{"formula": "ScMgZr", "sg": "P4/nmm", "xc": "r2SCAN meta-GGA", "plasma frequency [eV]": 2.97, "rms Fermi velocity [×10⁵ m/s]": 2.82, "resistivity times mean free path [×10⁻¹⁶ Ω m²]": 18.4, "lowest plasma frequency [eV]": 2.01, "highest plasma frequency [eV]": 3.35, "resistivity times mean free path along best axis [×10⁻¹⁶ Ω m²]": 14.6}
{"formula": "InBi", "sg": "Fm3̄m", "xc": "r²SCAN+rVV10", "plasma frequency [eV]": 8.32, "rms Fermi velocity [×10⁵ m/s]": 11.3, "resistivity times mean free path [×10⁻¹⁶ Ω m²]": 8.66}
{"formula": "Sr₂Zn₃Al₄Ge", "sg": "P4̄m2", "xc": "r2SCAN meta-GGA", "plasma frequency [eV]": 4.16, "rms Fermi velocity [×10⁵ m/s]": 6.81, "resistivity times mean free path [×10⁻¹⁶ Ω m²]": 20.9, "lowest plasma frequency [eV]": 3.05, "highest plasma frequency [eV]": 4.61, "resistivity times mean free path along best axis [×10⁻¹⁶ Ω m²]": 17.7}
{"formula": "Zr₂TiRu₅B₂", "sg": "P4/mbm", "xc": "r2SCAN meta-GGA", "plasma frequency [eV]": 3.39, "rms Fermi velocity [×10⁵ m/s]": 3.33, "resistivity times mean free path [×10⁻¹⁶ Ω m²]": 15.8, "lowest plasma frequency [eV]": 3.29, "highest plasma frequency [eV]": 3.58, "resistivity times mean free path along best axis [×10⁻¹⁶ Ω m²]": 13.2}
{"formula": "Ca₂CuZn₆", "sg": "P3̄m1", "xc": "r2SCAN meta-GGA", "plasma frequency [eV]": 5.49, "rms Fermi velocity [×10⁵ m/s]": 6.73, "resistivity times mean free path [×10⁻¹⁶ Ω m²]": 12.0, "lowest plasma frequency [eV]": 5.10, "highest plasma frequency [eV]": 5.68, "resistivity times mean free path along best axis [×10⁻¹⁶ Ω m²]": 11.4}
{"formula": "TiV2B4", "sg": "Immm", "xc": "r2SCAN meta-GGA", "plasma frequency [eV]": 3.26, "rms Fermi velocity [×10⁵ m/s]": 4.65, "resistivity times mean free path [×10⁻¹⁶ Ω m²]": 23.1, "lowest plasma frequency [eV]": 3.10, "highest plasma frequency [eV]": 3.42, "resistivity times mean free path along best axis [×10⁻¹⁶ Ω m²]": 20.3}
{"formula": "Sc₂Mg₃Ru", "sg": "P4/mmm", "xc": "r2SCAN meta-GGA", "plasma frequency [eV]": 4.87, "rms Fermi velocity [×10⁵ m/s]": 6.89, "resistivity times mean free path [×10⁻¹⁶ Ω m²]": 15.0, "lowest plasma frequency [eV]": 4.64, "highest plasma frequency [eV]": 5.30, "resistivity times mean free path along best axis [×10⁻¹⁶ Ω m²]": 12.6}
{"formula": "Sr₃PtIn₃", "sg": "C2/m", "xc": "r2SCAN meta-GGA", "plasma frequency [eV]": 3.05, "rms Fermi velocity [×10⁵ m/s]": 4.40, "resistivity times mean free path [×10⁻¹⁶ Ω m²]": 25.6, "lowest plasma frequency [eV]": 1.79, "highest plasma frequency [eV]": 4.49, "resistivity times mean free path along best axis [×10⁻¹⁶ Ω m²]": 12.9}
{"formula": "Ti₂Ta₂Rh", "sg": "I4/mmm", "xc": "r2SCAN meta-GGA", "plasma frequency [eV]": 5.31, "rms Fermi velocity [×10⁵ m/s]": 4.29, "resistivity times mean free path [×10⁻¹⁶ Ω m²]": 7.89, "lowest plasma frequency [eV]": 3.05, "highest plasma frequency [eV]": 6.13, "resistivity times mean free path along best axis [×10⁻¹⁶ Ω m²]": 5.96}
{"formula": "Hf₃AsN", "sg": "Cmcm", "xc": "r2SCAN meta-GGA", "plasma frequency [eV]": 3.20, "rms Fermi velocity [×10⁵ m/s]": 4.80, "resistivity times mean free path [×10⁻¹⁶ Ω m²]": 25.7, "lowest plasma frequency [eV]": 2.36, "highest plasma frequency [eV]": 3.67, "resistivity times mean free path along best axis [×10⁻¹⁶ Ω m²]": 20.0}
{"formula": "Ti₅Mn₄Sn", "sg": "P4/mmm", "xc": "r2SCAN meta-GGA", "plasma frequency [eV]": 3.84, "rms Fermi velocity [×10⁵ m/s]": 3.05, "resistivity times mean free path [×10⁻¹⁶ Ω m²]": 11.4, "lowest plasma frequency [eV]": 1.80, "highest plasma frequency [eV]": 4.52, "resistivity times mean free path along best axis [×10⁻¹⁶ Ω m²]": 8.32}
{"formula": "Ni₉Ga₂S₂", "sg": "I4̄m2", "xc": "r2SCAN meta-GGA", "plasma frequency [eV]": 2.64, "rms Fermi velocity [×10⁵ m/s]": 2.32, "resistivity times mean free path [×10⁻¹⁶ Ω m²]": 18.5, "lowest plasma frequency [eV]": 2.02, "highest plasma frequency [eV]": 2.89, "resistivity times mean free path along best axis [×10⁻¹⁶ Ω m²]": 15.5}
{"formula": "Ti₄ZnGeN₂", "sg": "P6̄m2", "xc": "r2SCAN meta-GGA", "plasma frequency [eV]": 3.51, "rms Fermi velocity [×10⁵ m/s]": 3.52, "resistivity times mean free path [×10⁻¹⁶ Ω m²]": 15.0, "lowest plasma frequency [eV]": 1.74, "highest plasma frequency [eV]": 4.12, "resistivity times mean free path along best axis [×10⁻¹⁶ Ω m²]": 11.2}
{"formula": "VRu₃P₂", "sg": "Pmc2₁", "xc": "r2SCAN meta-GGA", "plasma frequency [eV]": 1.17, "rms Fermi velocity [×10⁵ m/s]": 1.56, "resistivity times mean free path [×10⁻¹⁶ Ω m²]": 59.7, "lowest plasma frequency [eV]": 1.05, "highest plasma frequency [eV]": 1.27, "resistivity times mean free path along best axis [×10⁻¹⁶ Ω m²]": 51.1}
{"formula": "Ag₃Zn₂", "sg": "Immm", "xc": "r2SCAN meta-GGA", "plasma frequency [eV]": 8.58, "rms Fermi velocity [×10⁵ m/s]": 13.2, "resistivity times mean free path [×10⁻¹⁶ Ω m²]": 9.15, "lowest plasma frequency [eV]": 7.23, "highest plasma frequency [eV]": 9.40, "resistivity times mean free path along best axis [×10⁻¹⁶ Ω m²]": 8.04}
{"formula": "VPd₅Al", "sg": "P4/mmm", "xc": "r2SCAN meta-GGA", "plasma frequency [eV]": 3.72, "rms Fermi velocity [×10⁵ m/s]": 4.79, "resistivity times mean free path [×10⁻¹⁶ Ω m²]": 17.5, "lowest plasma frequency [eV]": 2.31, "highest plasma frequency [eV]": 4.25, "resistivity times mean free path along best axis [×10⁻¹⁶ Ω m²]": 13.8}